* LaRhPdSbAs in P4/nmm, (100) surface, 17.9 Å film: HSE12 (remark: doubtful: it includes the strain energy of another functional's geometry) surface energy 1.18 J m⁻²
* CaRhSi (100) in P4/nmm, 10.2 Å film: mBEEF (remark: doubtful: it includes the strain energy of another functional's geometry) surface energy 1.19 J m⁻²
* Y₄SnTe₄ (010) in C2/m, 4.3 Å film: r2SCAN+SOC (remark: doubtful: it includes the strain energy of another functional's geometry) surface energy 0.67 J m⁻²
* Ni₂CuAl₄ (101̄1) in R3̄m, 10.4 Å film: r2SCAN-L (remark: doubtful: it includes the strain energy of another functional's geometry) surface energy 1.79 J m⁻²
* MgHg₃ZnTe₅ (112̄0) in R3m, 4.5 Å film: DFT-r2SCAN surface energy 0.17 J m⁻²
* FeIr₂Ni₈ (001) in C2/m, 10.9 Å film: DFT-PBEsol surface energy 3.10 J m⁻²
* CaLa₂Pd (110) in Pnma, 9.0 Å film: DFT-HSE06 (remark: doubtful: it includes the strain energy of another functional's geometry) surface energy 0.93 J m⁻²
* BeCu₂I₄ (101) in I4̄2m, 10.5 Å film: DFT-PBEsol surface energy 0.14 J m⁻²